{"formula": "Cu2ZnSiTe3S", "sg": "Cm", "xc": "r2SCAN meta-GGA", "high-frequency dielectric constant ε_∞ (r2SCAN)": 9.95}
{"formula": "Ba3(BO3)P", "sg": "P63/mmc", "xc": "r2SCAN meta-GGA", "high-frequency dielectric constant ε_∞ (r2SCAN)": 4.71}
{"formula": "MgBeSn2P4", "sg": "I-4", "xc": "r2SCAN meta-GGA", "high-frequency dielectric constant ε_∞ (r2SCAN)": 9.16}
{"formula": "Ag2BeSnS4", "sg": "I-42m", "xc": "r2SCAN meta-GGA", "high-frequency dielectric constant ε_∞ (r2SCAN)": 6.65}
{"formula": "Zn2(BO3)(OH)", "sg": "P21", "xc": "r2SCAN meta-GGA", "high-frequency dielectric constant ε_∞ (r2SCAN)": 2.72}
{"formula": "GaAl2N3", "sg": "Cm", "xc": "r2SCAN meta-GGA", "high-frequency dielectric constant ε_∞ (r2SCAN)": 4.57}
{"formula": "Mg3Al2Se6", "sg": "R-3m", "xc": "r2SCAN meta-GGA", "high-frequency dielectric constant ε_∞ (r2SCAN)": 5.44}
{"formula": "Tl2Sn2S5", "sg": "C2/c", "xc": "r2SCAN meta-GGA", "high-frequency dielectric constant ε_∞ (r2SCAN)": 7.29}
{"formula": "Ag2ZnSiO4", "sg": "Pc", "xc": "r2SCAN meta-GGA", "high-frequency dielectric constant ε_∞ (r2SCAN)": 4.04}
{"formula": "LiSiB", "sg": "F-43m", "xc": "r2SCAN meta-GGA", "high-frequency dielectric constant ε_∞ (r2SCAN)": 10.70}
{"formula": "Cd2Sn2As3P", "sg": "C2", "xc": "r2SCAN meta-GGA", "high-frequency dielectric constant ε_∞ (r2SCAN)": 13.74}
{"formula": "BiCu3S3", "sg": "P212121", "xc": "r2SCAN meta-GGA", "high-frequency dielectric constant ε_∞ (r2SCAN)": 11.12}